Computed values

With r2SCAN, we obtain for Sb8S6Te5Se [Pm, No. 6] (remark: doubtful: it includes the strain energy of another functional's geometry) an energy relative to the composition-weighted average of Sb4S3Se3 and Sb4S3Te3 in their P21/m forms of 3.212 meV atom⁻¹.